Simulation summary

Formula & Space group & System & Theory & E$_{f}$ [eV/atom] \\
\hline
WMoTe4 & Cm & sheet, 1 layer & r2SCAN+D3(BJ) & -0.10 \\